| crystal | space group | functional | result |
|---|---|---|---|
| SrNi4As2 | Cmmm | r2SCAN meta-GGA | plasma frequency 3.68 eV; rms Fermi velocity 3.03 ×10⁵ m/s; resistivity times mean free path 12.6 ×10⁻¹⁶ Ω m²; lowest plasma frequency 3.38 eV; highest plasma frequency 4.07 eV; resistivity times mean free path along best axis 9.74 ×10⁻¹⁶ Ω m² |
| LaZn3 | Pmmn | r2SCAN meta-GGA | plasma frequency 3.77 eV; rms Fermi velocity 4.24 ×10⁵ m/s; resistivity times mean free path 16.5 ×10⁻¹⁶ Ω m²; lowest plasma frequency 2.06 eV; highest plasma frequency 4.48 eV; resistivity times mean free path along best axis 11.6 ×10⁻¹⁶ Ω m² |
| La4SiAsS2 | P2/m | r²SCAN+rVV10 | plasma frequency 3.27 eV; rms Fermi velocity 6.44 ×10⁵ m/s; resistivity times mean free path 29.6 ×10⁻¹⁶ Ω m²; lowest plasma frequency 3.27 eV; highest plasma frequency 3.29 eV; resistivity times mean free path along best axis 29.1 ×10⁻¹⁶ Ω m² |
| NiAsS | P21/c | r2SCAN meta-GGA | plasma frequency 2.31 eV; rms Fermi velocity 2.99 ×10⁵ m/s; resistivity times mean free path 29.8 ×10⁻¹⁶ Ω m²; lowest plasma frequency 1.77 eV; highest plasma frequency 2.70 eV; resistivity times mean free path along best axis 22.6 ×10⁻¹⁶ Ω m² |
| MgZrCoNi | F-43m | r2SCAN meta-GGA | plasma frequency 3.91 eV; rms Fermi velocity 4.66 ×10⁵ m/s; resistivity times mean free path 15.5 ×10⁻¹⁶ Ω m² |
| Ni14SiP | P4/mmm | r2SCAN meta-GGA | plasma frequency 3.64 eV; rms Fermi velocity 2.01 ×10⁵ m/s; resistivity times mean free path 10.1 ×10⁻¹⁶ Ω m²; lowest plasma frequency 3.51 eV; highest plasma frequency 3.70 eV; resistivity times mean free path along best axis 9.71 ×10⁻¹⁶ Ω m² |
| ThCr2Si2-type SrPd2Sb2 | I4/mmm | r2SCAN meta-GGA | plasma frequency 5.16 eV; rms Fermi velocity 8.28 ×10⁵ m/s; resistivity times mean free path 15.5 ×10⁻¹⁶ Ω m²; lowest plasma frequency 4.61 eV; highest plasma frequency 6.12 eV; resistivity times mean free path along best axis 11.9 ×10⁻¹⁶ Ω m² |
| La7Ru2Sn2 | Imm2 | r2SCAN meta-GGA | plasma frequency 1.57 eV; rms Fermi velocity 1.77 ×10⁵ m/s; resistivity times mean free path 38.9 ×10⁻¹⁶ Ω m²; lowest plasma frequency 1.25 eV; highest plasma frequency 1.81 eV; resistivity times mean free path along best axis 30.8 ×10⁻¹⁶ Ω m² |